Computed values

Within r²SCAN, H_O (next to 2 Cu) in Ba2CuO3 [No. 71] (1 in 15) is found to have a DOS within ~0.4 eV of E_F of 0.148 states/eV per atom.